Task: estimate the LDA result for AlSiYZn2 (Imm2).
Answer: calculated band-gap energy 0.00 eV

Q: What does HSE give for Al2MoNi (P4/mmm)?
A: The calculated band-gap energy is 0.00 eV.

Task: estimate the r²SCAN result for BiLi2Mg2Sb (P4mm).
Answer: calculated band-gap energy 0.95 eV

Q: What does SCAN0 give for AlGaN2 (Cmmm)?
A: The calculated band-gap energy is 5.39 eV.

Task: estimate the HSE result for Mg3S4Se2Zn3 (P4mm) (cell parameters taken from Mg3Cd3S4Se2).
Answer: calculated band-gap energy 1.19 eV

Task: estimate the HSE result for CuRuY (Imma) (+2% (001) biaxial strain).
Answer: calculated band-gap energy 0.00 eV

Q: What does HSE12 give for C15 TiCo2 (Fd-3m)?
A: The calculated band-gap energy is 0.00 eV.

Task: estimate the HISS result for MoSi8TaW2 (Cmmm).
Answer: calculated band-gap energy 0.00 eV

Task: estimate the rev-vdW-DF2 result for S2SnSr (Pmc21).
Answer: calculated band-gap energy 0.32 eV

Task: estimate the HSE result for B3 MgO.
Answer: calculated band-gap energy 5.26 eV
Experiment gives MgO (magnesia, Fm-3m) a band gap of 7.8 eV.

Q: What does HSE give for NbTa2W3 (Cmmm)?
A: The calculated band-gap energy is 0.00 eV.

Q: What does r2SCAN+D3(BJ) give for Ba2Bi2O2Te3 (C2/m)?
A: The calculated band-gap energy is 1.51 eV.

Task: estimate the M11-L result for Hf3S6Se2Ta (C2/m).
Answer: calculated band-gap energy 0.00 eV

Q: What does HSE12 give for Ti3GaC (Cmcm)?
A: The calculated band-gap energy is 0.00 eV.

Q: What does HSE give for Na2Hf2O5 (C2/m)?
A: The calculated band-gap energy is 5.07 eV.

Q: What does WC give for Ag2S2Sr (I41/amd) (+1% [110] uniaxial strain)?
A: The calculated band-gap energy is 2.01 eV.